Calculated properties

| compound | system | functional | remark | 300 °C effective formation energy referred to the bulk crystal at stoichiometry [eV] |
|---|---|---|---|---|
| single Zr adatom on the Si/Zr-terminated surface of the CrB-type ZrSi(111) slab | non-reconstructed surface, lowest-γ termination | RPBE | not checked against measurements; uses lower magnetic states in which it wasn't relaxed | 2.56 |